Computed values

- tetragonal YBa2Cu3O6 [P4/mmm]: r²SCAN (remark: doubtful) DOS within ~0.4 eV of EF 0.235 states/eV per atom
- SnCdSe2 [P4/mmm]: r²SCAN DOS within ~0.4 eV of EF 0.155 states/eV per atom
- copper monotelluride, freestanding sheet: GGA-PBEsol DOS within ~0.4 eV of EF 0.324 states/eV per atom
- TaWTe2S2, freestanding sheet: MS2 DOS within ~0.4 eV of EF 0.505 states/eV per atom
- FeCo4 [I4/mmm, No. 139]: GGA-PBE DOS within ~0.4 eV of EF 1.082 states/eV per atom, spin polarisation in the vicinity of the Fermi level -58.47 %, maximum local spin moment 2.563 Bohr magnetons
- MoSiC2 [P63mc, No. 186], neutral Mo vacancy, 32-atom cell: DFT-LDA DOS within ~0.4 eV of EF 0.366 states/eV per atom
- Cr3Si-type Mo3Al, neutral Al-on-Mo antisite, 32-atom cell: r2SCAN+rVV10 DOS within ~0.4 eV of EF 0.480 states/eV per atom
- SrCu4As2 [R-3m, No. 166], neutral Sr vacancy, 28-atom cell: GGA-PBE DOS within ~0.4 eV of EF 0.242 states/eV per atom